1. low-density amorphous InGaZnO₄ (5.24 g/cm³), In atom (neighbours O at 2.09, 2.15, 2.17 and 2.19 Å; nearest metal Zn at 2.91 Å; 2.23 Å from the defect) at an O vacancy (charge +1; the missing O was bonded to 1 In, 1 Ga and 1 Zn; nearest metals Ga at 1.7 Å, In at 2.2 Å, Zn at 3.0 Å, Zn at 3.4 Å and Zn at 3.8 Å): LAK on r²SCAN geometries (remark: a learned potential made the glass; this form is never the stable one in HSE06) s contribution to the local spin moment in the PAW sphere 0.016 electrons, p-orbital spin population in the atom's PAW sphere 0.032 electrons, d-orbital spin population in the atom's PAW sphere 0.013 electrons